Computed values

Within RPBE at r²SCAN's lattice, the complex formed by nitrogen substituting for phosphorus and zinc substituting for gallium in GaP (charge state -1, C_3v symmetry) is found to have an average distance between the defect N and its 3 neighbouring Ga atoms in a supercell of 64 lattice sites sampled at a single k-point of 2.023 angstrom.